Compound & System & Functional & Remark & ¹⁷O quadrupole coupling constant (C_Q) [MHz] \\
\hline
amorphous phase of InGaZnO$_4$ (3 K/ps quench) & O atom (bonded to 1 Ga and 3 Zn; 3.59 Å from the defect) at interstitial H (charge -1; as H on metal; nearest metals Ga at 1.6 Å, Zn at 2.0 Å, Ga at 2.7 Å, Ga at 2.8 Å and Zn at 3.0 Å) & LAK on r²SCAN geometries & such values missed their lab check; a learned potential made the glass; usually not the lowest form at this charge & 3.11 \\